Simulation summary

An O atom (bonded to 2 In and 1 Ga; 2.74 Å from the defect) at an O vacancy (charge 0; the missing O was bonded to 2 In and 1 Ga; nearest metals In at 1.7 Å, In at 1.8 Å, Ga at 2.2 Å, Ga at 2.9 Å and In at 3.4 Å) in InGaZnO4 in a low-density amorphous state at 5.24 g/cm³ was studied in r²SCAN (remark: not checked against measurements; a learned potential made the glass; with the core hole its sign may differ), where its initial-state O 1s binding-energy shift (relative to its element's mean in the defect-free film) equals 0.16 eV and its initial-state O 1s binding-energy shift (relative to the same atom without the defect) equals -0.30 eV.